Simulation summary

Compound, Symmetry, Theory, Energy of mixing from RbLiZnSe2 and RbLiMgSe2 in the I-4m2 structure [meV/atom]
Rb2Li2MgZnSe4, C222, optB86b-vdW, 3.541